Simulation summary

r2SCAN with spin–orbit coupling predicts that potassium lutetium double phosphate (P2_1/m, monoclinic) has a SOC-induced valence-band spin splitting of 0.00 meV, a k-linear spin-splitting coefficient of the valence band of 0.00 eV Å, a spin splitting ΔCB of 0.00 meV and a conduction-band spin-splitting constant α of 0.00 eV Å. r2SCAN gives KRhHfS3 (P2_1/m, monoclinic) a σ_abs/V for a small spherical nanoparticle in water at λ = 400–700 nm of 7.5 μm²/μm³ and a σ_abs/V for a small spherical nanoparticle in water at λ = 700–1350 nm of 9.0 μm²/μm³. r2SCAN gives LaPdAu11 (C2/m) an imaginary part of the dielectric constant due to interband transitions at 0.5 eV of 95, an imaginary part of the dielectric constant due to interband transitions at 0.75 eV of 68, an imaginary part of the dielectric constant due to interband transitions at 1 eV of 47, an imaginary part of the dielectric constant due to interband transitions at 1.25 eV of 29, an imaginary part of the dielectric constant due to interband transitions at 1.5 eV of 20 and an imaginary part of the dielectric constant due to interband transitions at 2 eV of 16. r2SCAN+rVV10 shifted to the HSE06 gap gives C12H32O22Yb2 (P-1, triclinic) a static refractive index n(0) of 1.51, an optical permittivity ε_opt of 2.29, a RI at 589 nm of 1.52, an optical anisotropy Δn in the long-wavelength limit of 0.032, an optical birefringence at 589 nm of 0.033 and a reciprocal dispersive power of 90. r2SCAN gives Ba2AgAu6Bi (C2/m) a L* (CIELAB colour) of 82, a redness (a*) of 0.00, a CIELAB b* (+ yellow, − blue) of 5 and a colour coordinate C* (CIELAB) of 5. r2SCAN gives ScZn8 (I4/mmm) an unscreened Drude plasma energy of 5.63 eV, a lowest bare plasma energy over all polarisations of 4.95 eV, a lowest plasmon excitation energy of 12.83 eV, a quasi-static Q_LSPR (−ε1/ε2) at 633 nm of 0.82, a solar absorptance of an opaque sample of 26 % and a daylight transmission at 10 nm thickness of 15 %. r2SCAN gives CuBO2 (I-42d, tetragonal) a conduction-band density-of-states effective mass of 0.54 m₀, an effective density of states for electrons at T = 300 K of 9.8e+18 per cm³, an energy of the next conduction band above the lowest one of 3.24 eV, an effective mass of a hole (m*h) of 9.3 m₀, a density-of-states mass md* for holes of 22 m₀ and a 300 K effective density of valence-band states NV of 2.6e+21 per cm³. r2SCAN+rVV10 gives Ta9NbSeS3 (P4mm, tetragonal) a heat of formation of -0.59 eV/atom. r2SCAN predicts that Li2Mg3Pt2Ga (P-4m2, tetragonal) has an imaginary part of the dielectric constant due to interband transitions at 0.5 eV of 77, an imaginary part of the dielectric constant due to interband transitions at 0.75 eV of 69, an imaginary part of the dielectric constant due to interband transitions at 1 eV of 33, an imaginary part of the dielectric constant due to interband transitions at 1.25 eV of 18, an imaginary part of the dielectric constant due to interband transitions at 1.5 eV of 13 and an imaginary part of the dielectric constant due to interband transitions at 2 eV of 5.4. r2SCAN+U+rVV10 gives Cs2WCl4F2 (C2/m, monoclinic) a conduction-band density-of-states effective mass of 15 m₀, an effective density of states for electrons at T = 300 K of 1.5e+21 per cm³, an E(next same-spin CB) − E(lowest CB) of 0.96 eV, an effective mass of a hole (m*h) of 21 m₀, a density-of-states mass md* for holes of 14 m₀ and a 300 K effective density of valence-band states NV of 1.3e+21 per cm³. r2SCAN shifted to the HSE06 gap predicts that SrSiH6 (R-3m, rhombohedral) has a static refractive index n(0) of 1.98, an optical permittivity ε_opt of 3.94, a RI at 589 nm of 2.05, an optical anisotropy Δn in the long-wavelength limit of 0.068, an optical birefringence at 589 nm of 0.075 and a reciprocal dispersive power of 22. r2SCAN gives La2NiPt (Amm2) a worst-axis resistivity scaling figure of merit ρ0 × λ of 16.9 ×10⁻¹⁶ Ω m².